Calculated properties

According to RPBE, a Si dangling bond (backed by two Si and one O) near the interface of HfO2/nitrided SiO2 on Si(001) (0.4 Å into the Si from interface 4, the lower (001) face of Si against SiO2, total charge 0, reaction: Si• + H2 → Si-H + H) (remark: one path at one site in one model; the released atom ends up bonded, not free; the same calculation in HSE06 missed its lab check) has an EIS − E(DB⁰) − E(H2, gas) of 0.10 eV and a ΔE(∞), reactants and products each at infinite separation of 1.09 eV.
According to RPBE, an N(Si)2 dangling-bond defect near the interfaces of Si3N4 with the polar faces of Al0.25Ga0.75N (2.7 Å into the amorphous Si3N4 from interface 1, the metal face, (0001), of Al0.25Ga0.75N against Si3N4, total charge 0, reaction: N• + H2 → N-H + H) (remark: one path at one site in one model; the released atom ends up bonded, not free; not checked against measurements) has an EIS − E(DB⁰) − E(H2, gas) of 0.95 eV, a transition-state energy relative to the isolated neutral dangling bond and gas-phase H2 of 1.14 eV, an EFS relative to neutral DB + H2(g) of -0.36 eV and a ΔE(∞), reactants and products each at infinite separation of 0.16 eV.
At the LC-ωPBE level, a C DB backed by three Si atoms near the interface of SiO2 with the polar faces of 4H-SiC, interface model 4 (0.8 Å into the 4H-SiC from interface 2, the C face, (000-1), of 4H-SiC against SiO2, total charge 0, reaction: C• + H2 → C-H + H) (remark: one path at one site in one model; the same calculation in HSE06 missed its lab check) shows an EIS − E(DB⁰) − E(H2, gas) of 0.34 eV, a transition-state energy relative to the isolated neutral dangling bond and gas-phase H2 of 0.98 eV, an EFS relative to neutral DB + H2(g) of 0.23 eV and a ΔE(∞), reactants and products each at infinite separation of 0.04 eV.
According to LC-ωPBE, a Si dangling bond (backed by three Si, a model of the Pb1 centre) near the interface of SiO2 on (001)-oriented Si (0.6 Å into the Si from interface 2, total charge 0, reaction: Si• + H2 → Si-H + H) (remark: one path at one site in one model; the same calculation in HSE06 missed its lab check) has an EIS − E(DB⁰) − E(H2, gas) of 0.15 eV, a transition-state energy relative to the isolated neutral dangling bond and gas-phase H2 of 1.14 eV and a ΔE(∞), reactants and products each at infinite separation of 0.93 eV.
According to RPBE, a Si dangling bond backed by two Si and one O near the SiO2/Si0.75Ge0.25(001) interface, with the Si0.75Ge0.25 strained to Si (0.7 Å into the Si0.75Ge0.25 from interface 2, total charge 0, reaction: Si• + H2 → Si-H + H) (remark: one path at one site in one model; the released atom ends up bonded, not free; the same calculation in HSE06 missed its lab check) has an EIS − E(DB⁰) − E(H2, gas) of 0.86 eV, a transition-state energy relative to the isolated neutral dangling bond and gas-phase H2 of 1.21 eV, an EFS relative to neutral DB + H2(g) of 0.80 eV and a ΔE(∞), reactants and products each at infinite separation of 1.44 eV.